First-principles data

Formula; Space group; Theory; Static dielectric constant
rhombohedral Zn3Ga2Se6; R3, rhombohedral; r2SCAN meta-GGA; 9.7
hexagonal La3CuSnS7; P6_3, hexagonal; r2SCAN meta-GGA; 16.3
BaCuO2(O2); P-1; r2SCAN and HSE06; 9.1
monoclinic SiSeS; C2/m, monoclinic; r2SCAN and r2SCAN+rVV10; 5.5